Computed values

- BaVSn2F8 (space group P-1): DFT-PBEsol cell volume per atom 15.9 Å³/atom
- Nb4NiP (space group P4/mcc): PET-OMat-S (machine-learned potential) cell volume per atom 15.9 Å³/atom
- Ta3Mo8 (space group C2/m): r2SCAN+rVV10 cell volume per atom 16.1 Å³/atom
- ordered AlP₀.₄Sb₀.₆ (space group I4̄m2, No. 119): DFT-PBEsol cell volume per atom 25.4 Å³/atom